Computed values

Crystal	Symmetry	System	Functional	Energy relative to the unstrained cell [meV/atom]	Uniaxial stress, positive in tension [GPa]
orthorhombic LaGaO3	Imma	+0.75% uniaxial strain along [001]	MACE-MPA-0+D3(BJ) (machine-learned potential)	0.543	1.955